With B2GP-PLYP-D3(BJ)//ωB97X-D3(BJ), we obtain for ion-pair production in the gas phase (e + MoOS2 → MoS2⁺ + O⁻ + e) (remark: not checked against measurements; the double hybrid and the other functionals disagree; spin-contaminated) a 0 K thermochemical threshold energy of 13.26 eV.

Calculations on the reaction YH* + F* + H2(g) → YH2* + HF(g) at a top Y atom (originally bonded to 8 F) on YF3(010) surface (1.66 nm² cell) with HSE06-D3(BJ)//r2SCAN+rVV10 (remark: not checked against measurements) yield a reaction energy of the ligand's uptake of 2.07 eV.

Calculations on e + TaCl2I → I + TaCl2+ + 2e (dissociative ionization, gas phase) with CCSD(T)//ωB97X-D3(BJ) (remark: not checked against measurements; includes a large, rough spin-orbit shift; a ground state's spin is unsure) yield a 0 K thermochemical threshold energy of 11.05 eV.

With PBEsol on HSE06 geometries, we obtain for interstitial Ti in diamond cubic Si (space group Fd-3m) (charge +2, spin 1, about C3v symmetry, nucleus: Si with 4 Si at 2.34 to 2.36 Å, 4.82 Å from the atom with the most spin, mean of 3 alike) a spin density integrated over the atom's Voronoi cell of 0.012 electrons.